Computed values

We ran r²SCAN+rVV10 with HSE06 band edges on the NaCl-type ThGe(100)/cubic GaAs(110) interface (remark: this method failed a lab check: a barrier's change between two metals on one substrate) and found that its electron injection barrier is 0.49 eV and its hole injection barrier is 0.82 eV.